Computed values

compound, space group, system, functional, ε_inf specified in the AMSET settings
CaPo, Fm-3m, -, perturbation theory (r2SCAN), 6.8
HfSe2 (hafnium(IV) selenide), "P-3m1, no. 164", "temperature: 600, bands: hse06, carriers: electrons, doping: 19", perturbation theory (r2SCAN), 9.5
CsSn2As3O12, "R-3, no. 148", "temperature: 900, bands: hse06, carriers: holes, doping: 19", perturbation theory (r2SCAN), 3.2
AlZn2CuS4, "I-42m, no. 121", -, perturbation theory (r2SCAN), 5.7
Sn2Se3 (tin sesquiselenide), "Pnma, no. 62", "temperature: 300, bands: hse06, carriers: electrons, doping: 19", perturbation theory (r2SCAN), 11.7
aragonite-type lead(II) carbonate, -, -, perturbation theory (r2SCAN), 3.9
CdMgGe2P4, "I-4, no. 82", -, perturbation theory (r2SCAN), 9.5
CdZn2Te3, Cc, -, perturbation theory (r2SCAN), 7.8